Computed values

## silver copper iridium oxide AgCuIrO4 [Imma, no. 74]
r2SCAN+U results
Ag 4d contribution to N(EF) in states per eV per Ag atom: 0.17
Cu 3d contribution to N(EF) in states per eV per Cu atom: 0.040
Ir 5d contribution to N(EF) in states per eV per Ir atom: 1.18
O 2p contribution to N(EF) in states per eV per O atom: 0.22

## MnPd4Au intermetallic [Cmmm, no. 65]
r²SCAN results
magnitude of ms(Mn) with SOC: 4.24 μ_B

## 2H-WTe2 [P6_3/mmc, no. 194]
HSE results
computed energy gap: 1.24 eV
experiment: WTe2 (1T', 6-layer polytype): band gap = 0.06 eV (quantum spin Hall monolayer on bilayer graphene/6H-SiC, ARPES)

## Cu1 F1 O3 P1 [P-1, no. 2]
r²SCAN results
VB1–VB2 splitting in the spin channel of the VBM: 0.00 eV